DFT results

Q: What does DFT (r2SCAN) give for tetragonal FeRh₃Ga₄ (P4/mmm, tetragonal)?
A: The cell volume per atom is 13.3 A^3/atom.

Task: estimate the DFT (r2SCAN) result for tetragonal TiPd₁₂In₃ (P4/mmm, tetragonal).
Answer: ε1 at 633 nm -13 and absorptive part ε2 of the complex permittivity for 633 nm light 33

Q: What does DFT (r2SCAN) give for orthorhombic CsCu₅Se₃ (Pmma, orthorhombic)?
A: The formation enthalpy is -0.42 eV/atom.

Task: estimate the r2SCAN+U result for tetragonal MgFeTiO₄ (P4₁22, tetragonal).
Answer: net magnetization 0.00 μB per atom

Q: What does hybrid DFT (HSE06) give for tetragonal Pb₂TiVO₆ (I4mm, tetragonal)?
A: The highest V on-site moment magnitude within atom-centered spheres is 0.71 Bohr magnetons.

Task: estimate the DFT (r2SCAN) result for triclinic Ni₂Rh₅Ir₂ (P1̄, triclinic).
Answer: Fermi-level density of states 1.20 per eV per atom

Task: estimate the r2SCAN+rVV10 result for NaTlPb2Cl6 (R3).
Answer: formation enthalpy -1.49 eV/atom

Task: estimate the r2SCAN+rVV10 result for triclinic La₆CoCl₁₀ (P1̄, triclinic).
Answer: effective hole mass 10° away from the [11̄1] direction 11 m_0, effective hole mass 22° away from the [111] direction 16 m_0 and effective hole mass 9° away from the [11̄1̄] direction 27 m_0